Compound & Symmetry & System & Method & Result \\
\hline
2H-PbI₂ & - & -0.75% (0001) biaxial strain & PET-OMat-S+D3(BJ) (machine-learned potential) & ΔE vs. the undeformed cell 0.366 meV atom⁻¹; direction-averaged in-plane stress σ_ip (positive for tension) -0.190 GPa \\
In₄SbBi₃ & Amm2 & +1.6% strain along [010], no Poisson relaxation & SevenNet-l3i5 (machine-learned potential) & ΔE vs. the undeformed cell 0.987 meV atom⁻¹; uniaxial stress σ (positive in tension) 0.625 GPa \\